Computed values

We ran rev-vdW-DF2 on N absorbed interstitially beneath the Al-terminated (110) surface of γ-phase TiAl (indices of the four-atom cell, the most weakly bound atom of an adsorbed layer of 4.4 N atoms/nm² (3 per cell), with the others left on the surface, most stable site 2.15 to 5 Å deep) and found that its magnitude of the largest host-atom displacement from all N in the simulation cell is 0.27 Å and its lattice distortion energy of the host per cell, induced by all N atoms together is 0.59 eV.